Formula & Case & Method & Remark & sum of the two in-plane components of the infrared intensity per cell [km/mol] \\
\hline
alpha-cristobalite SiO₂ (101) surface carrying 4.9 × 10¹⁴ single silanols/cm² & band of the O-H stretch of OH bonded to Ge (one mode per cell) at the reacting site before the step Ge-O-H* + Hf(NMe2)4 → Ge-O-Hf(NMe2)3* + HNMe2 (earlier: GeCl4 binds at O-H and loses Cl as HCl, then H2O replaces the grafted group's Cl with OH, releasing HCl (three times)), in-plane cell area of 1.6 nm² & GGA-PBEsol & not checked against measurements; rough, from few k-points & 7.9 \\